First-principles data

With PBEsol on rescaled r²SCAN geometries, we obtain for one I atom captured by the Ti monovacancy in titanium monosilicide (space group Pnma, #62) (I (6 Si, 4 Ti neighbours), host Si moved off lattice sites, vacancy formation included, I vs. HI minus released H2, Ti vs. elemental Ti) (remark: not checked against measurements) a solution energy (without zero-point energy) of 5.53 eV and a solution energy (with zero-point energy from r2SCAN) of 5.55 eV. Calculations on wurtzite AlN with 12.5% Ga and 12.5% Y on the cation sublattice (stress-free, one Al36Ga6Y6N48 SQS, homogeneous ferroelectric reversal along the path through the layered-hexagonal nonpolar reference) with PBEsol (remark: not checked against measurements) yield a switching barrier of 203.5 meV per formula unit and an energy of the reversed state relative to the start, with the dopants left in place of -1.8 meV per formula unit. With r²SCAN+rVV10 with HSE06 band edges, we obtain for zirconium substituting for aluminum in Al2SbAs (space group P-4m2, #115) (ordered alloy, at the chemical-potential limit that minimizes the defect formation energy, μ_Zr = -1.66 eV and μ_Al = -0.15 eV referenced to the elements) (remark: not checked against measurements) a formation energy with Fermi level at valence band top (charge +1) of 1.48 eV, a formation energy with Fermi level at valence band top (charge -1) of 4.25 eV and a formation energy with Fermi level in mid gap of 2.14 eV. Calculations on Ni(CO)4(ads) on (Ni,Si)-terminated NiSi(111) with I preadsorbed at 4.3 nm⁻² (1.16 nm² surface supercell) with r²SCAN+rVV10//rev-vdW-DF2 (remark: the same calculation in rev-vdW-DF2 missed its lab check on clean surfaces; an adsorbed state may be short-lived; it binds differently on the clean surface) yield a change in adsorption energy from the clean surface (positive if weaker) of 1.03 eV. Calculations on iridium diffusing by the vacancy mechanism in moly disilicide (space group I4/mmm, #139) (substituting for Mo, as a complex with a vacant Mo site) with RPBE on r²SCAN geometries (remark: not checked against measurements; an upper bound; activation energies built on it missed their lab check) yield a migration barrier (within the (001) plane) of 5.72 eV, a upper bound on the migration barrier (in all three dimensions) of 8.63 eV and a top of the highest hop in which the guest moves (above the lowest guest-vacancy pair) of 4.06 eV. With r2SCAN, we obtain for a defect pair of a vacant tungsten site and an interstitial hydrogen atom in 2H-tungsten(IV) sulfide (space group P63/mmc, #194) (2H polytype, at the measured lattice, charge -1, Cs symmetry, atom: the defect's H, with 1 S as neighbours) (remark: the ground state's spin is unsure) a single-atom (Einstein) wavenumber (stiffest axis, with all other atoms held) of 2531 cm-1, a single-atom (Einstein) wavenumber (middle axis, with all other atoms held) of 698 cm-1 and a single-atom (Einstein) wavenumber (softest axis, with all other atoms held) of 674 cm-1. With r²SCAN+rVV10 on rev-vdW-DF2 geometries, we obtain for an ordered monolayer of the carboxylic acid C12H22O2 (R-COOH → RCOO* + ½ H2, R = undec-10-enyl) on bare Al(111) surface (Γ = 4.15 molecules nm⁻², 2/cell) (remark: not checked against measurements; a thicker slab binds a little more weakly) a reaction energy per molecule (from the uncoated surface and the gas, negative if favourable) of -2.61 eV. With r²SCAN on HSE06 geometries, we obtain for Ge on Ga's site next to interstitial F in wurtzite GaN (space group P63mc) (charge +1, spin 1/2, about C1 symmetry, nucleus: N with 4 Ga at 1.94 to 1.97 Å, 2.74 Å from the atom with the most spin) (remark: this charge is never the stable one; in a test radical the isotropic part was over 25% off the all-electron value) an isotropic ¹⁴N hyperfine coupling a of 15.9 MHz and an axial ¹⁴N hyperfine coupling b (A∥ = a + 2b) of 4.60 MHz. With r²SCAN+rVV10, we obtain for C2H4 adsorbed on an α-cristobalite SiO2(101) slab carrying 4.9 F per nm² (molecularly adsorbed at 0.61 per nm²) (remark: not checked against measurements) an adsorption energy (negative if bound) of -0.26 eV. Calculations on the reaction Ti(CH3)Cl3(a) + H(a) → TiCl3(a) + CH4(a) on Si-terminated (111) C54-TiSi2 precovered to 17.6 H per nm² (1.36 nm² surface supercell) with RPBE//rev-vdW-DF2 (remark: the surface itself rearranges; the layer rearranges into a higher form than its reference, and a lower one may exist; it may split as it lands; the layer has a lower arrangement that the search missed; the barrier may be far too high, as the path may not begin at the reactant's lowest pose; the search may have missed a lower arrangement of the layer; may include a further rebuilding of the surface) yield an activation barrier from the separately adsorbed reactants of 0.87 eV. Calculations on a Si atom (bonded to 2 O at 1.62 to 1.65 Å and 2 Si at 2.31 to 2.32 Å; bonded to the added O; 2.5 Å into the Si from the interface) at a regular Si-Si bond with added O (charge 0; 1.5 Å into the Si from the interface) in a stack of structural model 3 of SiO2 on (001)-oriented Si with PBEsol ΔSCF on HSE06 geometries (remark: atoms' shifts narrowly missed their lab check; one small model of the interface; the frozen core made Si's shifts 12% too large in test molecules) yield a core-level Si 2p binding-energy shift (relative to the mean line inside the Si without the defect) of 1.32 eV, an initial-state part of the Si 2p shift (relative to the mean line inside the Si without the defect) of 0.65 eV and a final-state (screening) part of the Si 2p shift (relative to the mean line inside the Si without the defect) of 0.67 eV. Calculations on an In atom (bonded to 6 O; 3.06 Å from the defect) at interstitial H (charge -1; as H on metal; nearest metals In at 1.8 Å, In at 2.6 Å, In at 2.9 Å, In at 3.0 Å and In at 3.1 Å) in amorphous InGaZnO_x (In/Ga/Zn molar ratio 10/1/1) with HSE06 on r²SCAN geometries (remark: such values missed their lab check, which had only other elements; a learned potential made the glass; the structure isn't a minimum in HSE06; usually not the lowest form at this charge) yield a quadrupole coupling C_Q of ¹¹⁵In of 376 MHz. Calculations on Ge diffusion along the Σ7 (21-30)[0001] symmetric tilt grain boundary in hcp Ru with RPBE (remark: the same calculation in r2SCAN missed its lab check) yield a segregation energy from its most stable site in bulk Ru (negative if bound) of -1.13 eV. With r2SCAN, we obtain for an O atom (neighbours Ga at 1.88 Å (which has 4 O), Ga at 1.98 Å (4 O), Zn at 2.10 Å (4 O), In at 2.18 Å (5 O); 2.41 Å from the defect) at an O vacancy holding one H (charge +1; as H on metal; the missing O was bonded to 2 In, 1 Ga and 1 Zn; nearest metals Ga at 1.6 Å, Zn at 2.1 Å, In at 2.4 Å, In at 2.5 Å and Ga at 3.2 Å) in amorphous InGaZnO_x (In/Ga/Zn molar ratio 4/1/1) (remark: not checked against measurements; a learned potential made the glass; without the cell's charged background, about 0.2 eV higher per unit of positive charge; with the core hole its sign may differ) an initial-state O 1s binding-energy shift (relative to its element's mean in the defect-free film) of 1.00 eV and an initial-state O 1s binding-energy shift (relative to the same atom without the defect) of 0.48 eV. With BEEF-vdW on rev-vdW-DF2 geometries, we obtain for an ordered monolayer of the phosphonic acid C11H26NO3P (R-PO(OH)2 → RPO3H* + ½ H2, R = 11-aminoundecyl) on bare Co(0001) (4.76 molecules per nm², 1 per cell) (remark: not checked against measurements) a reaction energy per molecule (from the uncoated surface and the gas, negative if favourable) of -2.10 eV and a work function of the uncoated surface of 5.14 eV. With rev-vdW-DF2, we obtain for NH2NH adsorbed on PF3-precovered Rh(111) with 3.0 PF3 per nm² (1.01 nm² surface supercell) (remark: this method missed its lab check on clean surfaces) a formation energy (against NH3(g) and H2(g)) of 0.31 eV and a change in adsorption energy from the clean surface (positive if weaker) of -0.14 eV. Calculations on the reaction Ni(CH2CHCH2)(Cp)* → Ni(Cp)* + CH2CHCH2* on Si-terminated NiSi2(111) precovered with 5.2 I per nm² (1.15 nm² surface supercell) with optB88-vdW//rev-vdW-DF2 (remark: the same calculation in rev-vdW-DF2 missed its lab check on clean surfaces' barriers; it binds differently on the clean surface) yield an energy of the transition state less that on the clean surface, both relative to the gas of 1.06 eV. With r2SCAN, we obtain for iridium substituting for aluminum in Al7BN8 (space group Cm, #8) (atomically ordered alloy, substitution at the 4b Wyckoff site, 4 neighbouring N atoms, average site–N distance 1.90 Å) a distance from the Ir atom to its nearest neighbour, N (charge -1) of 2.08 Å, a displacement of the Ir atom from the lattice site (charge -1) of 0.41 Å, a distance from the Ir atom to its nearest neighbour, N (charge -2) of 2.11 Å, a displacement of the Ir atom from the lattice site (charge -2) of 0.51 Å, a distance from the Ir atom to its nearest neighbour, N (charge -3) of 2.11 Å and a displacement of the Ir atom from the lattice site (charge -3) of 0.58 Å. Calculations on an In adatom on bare RuAl(110) with r²SCAN+rVV10 (remark: this method missed its lab check on metal adatoms; the program warned about an electronic state; the slab's magnetism may be an artefact) yield an adsorption energy from the free atom (negative if bound) of -3.522 eV. Calculations on a defect pair of boron substituting for magnesium and fluorine substituting for oxygen in magnesium monoxide (space group Fm-3m, #225) (charge +2, atom: O with 1 B at 1.41 Å and 4 Mg at 2.19 to 2.24 Å, 1.4 Å from the defect) with PBEsol ΔSCF on r²SCAN geometries (remark: such values missed their lab check) yield a core-level O 1s binding-energy shift (relative to the perfect crystal) of 2.64 eV. With r²SCAN+rVV10, we obtain for a surface Ge atom (bonded to O and 2 Ge, and to F of the adsorbate; 1.5 Å below the adsorbate-free surface's top heavy atom) beside reacted NF3 (split into F2N (on Ge) and F (on Ge)) on OH/H-terminated Ge(100)-(2×1) (one of each per dimer, all OH on the same side of the dimer row) (at a coverage of 0.78/nm²) (remark: other products may be lower) a bond length Ge-O of 1.82 Å, a shortest bond length Ge-Ge of 2.45 Å, a longest bond length Ge-Ge of 2.46 Å and a bond length Ge-F (to the adsorbate) of 1.76 Å. With LDA, we obtain for zinc blende AlN co-doped with 8.33% Li and 8.33% V on the cation sites (0 GPa, Al40Li4V4N48 quasirandom supercell, single configuration) (remark: not checked against measurements; a structure has almost no gap, so the k-mesh may be too coarse; an electronic state is unsure) an energy relative to the wurtzite phase of -7.7 meV per formula unit. With PBEsol, we obtain for the band of the Ga-O stretch of OH bonded to Ga (the higher in wavenumber of 2 such; one mode per cell) at the reacting site before the step O-H* + SiMe3(NMe2) → O-SiMe3* + HNMe2 on InGaZnO4 (amorphous, surface OH: 6.9 nm⁻²) (1.2 nm² supercell) (remark: not checked against measurements; one small patch, and a learned potential made the glass) an infrared intensity (per cell, field normal to the surface) of 21 km/mol. With CCSD(T)//ωB97X-D3(BJ), we obtain for MoH3Cl2 + AlH3 → MoH4Cl + AlH2Cl (gas-phase ligand exchange) (remark: not checked against measurements) a reaction enthalpy at 298 K of -5.9 kJ/mol.